With RPBE, we obtain for In/Fe(100) (single adatom) a shortest distance to an Fe atom at the transition state of the lowest-barrier hop of 2.69 Å, a transition-state height above the clean surface's topmost atom, for the lowest-barrier hop of 2.04 Å, an atoms-in-molecules (AIM) charge at the saddle point of the minimum-barrier hop of 0.12 e and an adatom spin moment magnitude (Hirshfeld) at the lowest-barrier hopping saddle point of 0.04 μB.